Computed values

HSE06 hybrid DFT predicts that La3AlO6 (space group Cmc2_1, orthorhombic) has a cell volume per atom of 15.5 A^3/atom.
r2SCAN meta-GGA gives TlLaO3 (space group P63cm) a cell volume per atom of 16.6 A^3/atom.